DFT results

monolayer TaOBr2 (NbOI2 type) (polar initial guess, then relaxed) was studied in r2SCAN+rVV10 (remark: not checked against measurements; it has no polar well), where its thickness between its outer atomic planes equals 4.23 Å.